At the HSE06+D3(BJ) level, C18H8N4O2 (space group P21/c) (at 4 GPa) shows a calculated bandgap of 2.0 eV.

At the HSE06+D3 level, orthorhombic I shows a calculated bandgap of 2.1 eV. In experiments on I (Cmce), the band gap is 1.3 eV.

At the HSE06 level, Bi2TeO6 (space group Cmce) shows a calculated bandgap of 2.5 eV.

At the PBEsol+SOC level, SrTiB4 (space group No. 191) shows a calculated bandgap of 0.0 eV.

According to PBEsol, Ca4Ga3Ge (space group No. 25) has a calculated bandgap of 0.0 eV.

According to PBEsol, Ir3Pt4 (space group No. 44) has a calculated bandgap of 0.0 eV.

According to DD-r²SCANH, ThSF2 (space group Pmmn) has a calculated bandgap of 4.6 eV.

According to PBEsol, Ba2SrTa2O8 (space group R-3m) (on the lattice of Ba2SrV2O8) has a calculated bandgap of 4.5 eV.

According to HSE06, Lu2CuN3 (space group No. 71) (at the lattice parameters of La2CuN3) has a calculated bandgap of 0.0 eV.

According to PBEsol0, CsInSnF6 (space group No. 149) has a calculated bandgap of 5.5 eV.

At the HSE06 level, HfZr2Pt4Ge4 (space group No. 71) (pressure: 2 GPa) shows a calculated bandgap of 0.0 eV.

According to PBEsol, Pt3HgIn2 (space group No. 123) (biaxial ε∥ = +3%, (001) plane) has a calculated bandgap of 0.0 eV.

At the HSE06 level, NaRbLa2O4 (space group No. 187) shows a calculated bandgap of 5.1 eV.

At the DD-RSH-CAM level, Cs2Ag2ZrSe4 (space group No. 21) shows a calculated bandgap of 3.4 eV.

At the DD-RSH-CAM level, C19H14F6N2 (space group No. 2) shows a calculated bandgap of 4.7 eV.

At the PBEsol+D3(BJ)+SOC level, IrB (space group No. 63) (biaxial ε∥ = -1.5%, (010) plane) shows a calculated bandgap of 0.0 eV.